Computed values

SnBa5Br6 (No. 12); r2SCAN+rVV10; density ρ 3.92 g/cc; energy above the convex hull of competing phases 94 meV/atom; cohesive energy (E_coh) 3.98 eV/atom
TaTe4I (No. 2); r2SCAN+rVV10; density ρ 6.93 g/cc; energy above the convex hull of competing phases -20 meV/atom; cohesive energy (E_coh) 3.62 eV/atom
Y2Pt5Au (Pbam); r²SCAN; volume 18 Å³/atom
ScCuGe (P63mc); r²SCAN; density ρ 6.15 g/cc; energy above the convex hull of competing phases -66 meV/atom; cohesive energy (E_coh) 4.64 eV/atom; density of states at the Fermi level 0.12 per eV per atom